{"formula": "tetragonal Hf-Tc-In compound Hf2TcIn", "sg": "P4/mmm", "xc": "r2SCAN", "phonon-limited resistivity at 300 K along the most conductive direction (r2SCAN) [uOhm cm]": 26.18, "resistivity ratio of the least conductive to the most conductive direction at the r2SCAN level": 1.07, "r2SCAN electron-phonon resistivity at 77 K in the Ziman approximation [uOhm cm]": 4.65, "phonon-limited temperature coefficient of resistivity α (r2SCAN, 300 K) [% per K]": 0.357, "Drude mean free time of electrons at 300 K from the r2SCAN functional [fs]": 22.8, "Drude plasma frequency calculated with r2SCAN [eV]": 2.80}
{"formula": "tetragonal lithium palladium hydride (LiPdH)", "sg": "P4/mmm", "xc": "r2SCAN", "phonon-limited resistivity at 300 K along the most conductive direction (r2SCAN) [uOhm cm]": 2.75, "resistivity ratio of the least conductive to the most conductive direction at the r2SCAN level": 1.71, "r2SCAN electron-phonon resistivity at 77 K in the Ziman approximation [uOhm cm]": 0.37, "phonon-limited temperature coefficient of resistivity α (r2SCAN, 300 K) [% per K]": 0.537, "Drude mean free time of electrons at 300 K from the r2SCAN functional [fs]": 28.1, "Drude plasma frequency calculated with r2SCAN [eV]": 6.76}
{"formula": "Nb2GeB2", "sg": "P-6m2", "xc": "r2SCAN", "phonon-limited resistivity at 300 K along the most conductive direction (r2SCAN) [uOhm cm]": 16.08, "resistivity ratio of the least conductive to the most conductive direction at the r2SCAN level": 1.29, "r2SCAN electron-phonon resistivity at 77 K in the Ziman approximation [uOhm cm]": 2.07, "phonon-limited temperature coefficient of resistivity α (r2SCAN, 300 K) [% per K]": 0.408, "Drude mean free time of electrons at 300 K from the r2SCAN functional [fs]": 11.7, "Drude plasma frequency calculated with r2SCAN [eV]": 4.70}
{"formula": "cubic Li-Cu-Al compound LiCu2Al", "sg": "Fm-3m", "xc": "r2SCAN", "phonon-limited resistivity at 300 K along the most conductive direction (r2SCAN) [uOhm cm]": 4.27, "resistivity ratio of the least conductive to the most conductive direction at the r2SCAN level": 1, "r2SCAN electron-phonon resistivity at 77 K in the Ziman approximation [uOhm cm]": 0.64, "temperature coefficient of the phonon-limited resistivity at 300 K [% per K]": 0.38, "Drude mean free time of electrons at 300 K from the r2SCAN functional [fs]": 15.0, "Drude plasma frequency calculated with r2SCAN [eV]": 8.74}
{"formula": "tetragonal zirconium gallium antimonide (Zr2GaSb3)", "sg": "P-4m2", "xc": "r2SCAN", "phonon-limited resistivity at 300 K along the most conductive direction (r2SCAN) [uOhm cm]": 21.87}
{"formula": "cubic Rh-Pd-Be compound RhPdBe2", "sg": "Fm-3m", "xc": "r2SCAN", "phonon-limited resistivity at 300 K along the most conductive direction (r2SCAN) [uOhm cm]": 3.70, "resistivity ratio of the least conductive to the most conductive direction at the r2SCAN level": 1, "r2SCAN electron-phonon resistivity at 77 K in the Ziman approximation [uOhm cm]": 0.37, "phonon-limited temperature coefficient of resistivity α (r2SCAN, 300 K) [% per K]": 0.42, "Drude mean free time of electrons at 300 K from the r2SCAN functional [fs]": 28.3, "Drude plasma frequency calculated with r2SCAN [eV]": 6.84}
{"formula": "RaPd2P2", "sg": "P4/mmm", "xc": "r2SCAN", "phonon-limited resistivity at 300 K along the most conductive direction (r2SCAN) [uOhm cm]": 15.08, "resistivity ratio of the least conductive to the most conductive direction at the r2SCAN level": 3.63, "r2SCAN electron-phonon resistivity at 77 K in the Ziman approximation [uOhm cm]": 3.16, "phonon-limited temperature coefficient of resistivity α (r2SCAN, 300 K) [% per K]": 0.37, "Drude mean free time of electrons at 300 K from the r2SCAN functional [fs]": 13.2, "Drude plasma frequency calculated with r2SCAN [eV]": 4.32}
{"formula": "cubic nickel aluminum silicide (NiAlSi)", "sg": "F-43m", "xc": "r2SCAN", "phonon-limited resistivity at 300 K along the most conductive direction (r2SCAN) [uOhm cm]": 6.72, "resistivity ratio of the least conductive to the most conductive direction at the r2SCAN level": 1, "r2SCAN electron-phonon resistivity at 77 K in the Ziman approximation [uOhm cm]": 0.57, "phonon-limited temperature coefficient of resistivity α (r2SCAN, 300 K) [% per K]": 0.413, "Drude mean free time of electrons at 300 K from the r2SCAN functional [fs]": 13.4, "Drude plasma frequency calculated with r2SCAN [eV]": 7.36}
{"formula": "hexagonal Zr3Be3Si2B", "sg": "P-62m", "xc": "r2SCAN", "phonon-limited resistivity at 300 K along the most conductive direction (r2SCAN) [uOhm cm]": 11.32, "resistivity ratio of the least conductive to the most conductive direction at the r2SCAN level": 1.69, "r2SCAN electron-phonon resistivity at 77 K in the Ziman approximation [uOhm cm]": 1.12, "temperature coefficient of the phonon-limited resistivity at 300 K [% per K]": 0.435, "Drude mean free time of electrons at 300 K from the r2SCAN functional [fs]": 21.8, "Drude plasma frequency calculated with r2SCAN [eV]": 4.14}
{"formula": "cubic radium calcium rhodium hydride (RaCaRh2H6)", "sg": "Fm-3m", "xc": "r2SCAN", "phonon-limited resistivity at 300 K along the most conductive direction (r2SCAN) [uOhm cm]": 20.01, "resistivity ratio of the least conductive to the most conductive direction at the r2SCAN level": 1, "r2SCAN electron-phonon resistivity at 77 K in the Ziman approximation [uOhm cm]": 0.73, "temperature coefficient of the phonon-limited resistivity at 300 K [% per K]": 0.565, "Drude mean free time of electrons at 300 K from the r2SCAN functional [fs]": 7.7, "Drude plasma frequency calculated with r2SCAN [eV]": 5.63}
{"formula": "orthorhombic Sr-Al compound SrAl2", "sg": "Imma", "xc": "r2SCAN", "phonon-limited resistivity at 300 K along the most conductive direction (r2SCAN) [uOhm cm]": 16.82, "resistivity ratio of the least conductive to the most conductive direction at the r2SCAN level": 2.79, "r2SCAN electron-phonon resistivity at 77 K in the Ziman approximation [uOhm cm]": 3.48, "phonon-limited temperature coefficient of resistivity α (r2SCAN, 300 K) [% per K]": 0.379, "Drude mean free time of electrons at 300 K from the r2SCAN functional [fs]": 30.8, "Drude plasma frequency calculated with r2SCAN [eV]": 2.40}
{"formula": "D019 yttrium trialuminide", "sg": "P6_3/mmc", "xc": "r2SCAN", "phonon-limited resistivity at 300 K along the most conductive direction (r2SCAN) [uOhm cm]": 9.52, "resistivity ratio of the least conductive to the most conductive direction at the r2SCAN level": 2.44, "r2SCAN electron-phonon resistivity at 77 K in the Ziman approximation [uOhm cm]": 1.76, "phonon-limited temperature coefficient of resistivity α (r2SCAN, 300 K) [% per K]": 0.39, "Drude mean free time of electrons at 300 K from the r2SCAN functional [fs]": 15.7, "Drude plasma frequency calculated with r2SCAN [eV]": 4.45}
{"formula": "cubic Mg-Ta-Os compound MgTaOs2", "sg": "Fm-3m", "xc": "r2SCAN", "phonon-limited resistivity at 300 K along the most conductive direction (r2SCAN) [uOhm cm]": 15.58, "resistivity ratio of the least conductive to the most conductive direction at the r2SCAN level": 1, "r2SCAN electron-phonon resistivity at 77 K in the Ziman approximation [uOhm cm]": 2.55, "phonon-limited temperature coefficient of resistivity α (r2SCAN, 300 K) [% per K]": 0.359, "Drude mean free time of electrons at 300 K from the r2SCAN functional [fs]": 11.7, "Drude plasma frequency calculated with r2SCAN [eV]": 5.18}
{"formula": "rhombohedral Li-Pd-Au compound Li2PdAu2", "sg": "R-3m", "xc": "r2SCAN", "phonon-limited resistivity at 300 K along the most conductive direction (r2SCAN) [uOhm cm]": 2.61, "resistivity ratio of the least conductive to the most conductive direction at the r2SCAN level": 11.34, "r2SCAN electron-phonon resistivity at 77 K in the Ziman approximation [uOhm cm]": 0.76, "phonon-limited temperature coefficient of resistivity α (r2SCAN, 300 K) [% per K]": 0.354, "Drude mean free time of electrons at 300 K from the r2SCAN functional [fs]": 25.5, "Drude plasma frequency calculated with r2SCAN [eV]": 7.15}
{"formula": "hexagonal Li-Ni-Sn compound LiNi2Sn3", "sg": "P-6m2", "xc": "r2SCAN", "phonon-limited resistivity at 300 K along the most conductive direction (r2SCAN) [uOhm cm]": 9.41, "resistivity ratio of the least conductive to the most conductive direction at the r2SCAN level": 3.64, "r2SCAN electron-phonon resistivity at 77 K in the Ziman approximation [uOhm cm]": 2.18, "phonon-limited temperature coefficient of resistivity α (r2SCAN, 300 K) [% per K]": 0.357, "Drude mean free time of electrons at 300 K from the r2SCAN functional [fs]": 14.3, "Drude plasma frequency calculated with r2SCAN [eV]": 5.25}
{"formula": "monoclinic Sc4N3S", "sg": "C2/m", "xc": "r2SCAN", "phonon-limited resistivity at 300 K along the most conductive direction (r2SCAN) [uOhm cm]": 17.56, "resistivity ratio of the least conductive to the most conductive direction at the r2SCAN level": 1.23, "r2SCAN electron-phonon resistivity at 77 K in the Ziman approximation [uOhm cm]": 1.26, "phonon-limited temperature coefficient of resistivity α (r2SCAN, 300 K) [% per K]": 0.46, "Drude mean free time of electrons at 300 K from the r2SCAN functional [fs]": 14.4, "Drude plasma frequency calculated with r2SCAN [eV]": 4.23}